SrTaNO2 in #46 was studied in SCAN+rVV10 (remark: doubtful: it includes the strain energy of another functional's geometry), where its ΔHf equals -2.74 eV per atom. YAuSnS3 in #63 was studied in DFT-r2SCAN, where its ΔHf equals -1.18 eV per atom. Within DFT-PBEsol, CuTiF6 (copper(II) hexafluorotitanate) in #163 is found to have a ΔHf of -2.65 eV per atom. Pt3Al4 in #166 was studied in MS2 (remark: doubtful: it includes the strain energy of another functional's geometry), where its ΔHf equals -0.95 eV per atom. Within DFT-r2SCAN, In6N2P3As in Cm is found to have a ΔHf of -0.17 eV per atom. Within DFT-PBEsol, tetragonal yttrium disilicide is found to have a ΔHf of -0.63 eV per atom. Within DFT-r2SCAN, WCuRu3 in #8 is found to have a ΔHf of 0.14 eV per atom. Ir4NiCu in P3m1 was studied in PET-OMat-S (machine-learned potential), where its ΔHf equals 0.09 eV per atom.